DFT results

Crystal, Functional, Remark, Hole effective mass (harmonic mean over directions) [m0]
ilmenite-type calcium stannate, PBEsol, doubtful, 2.165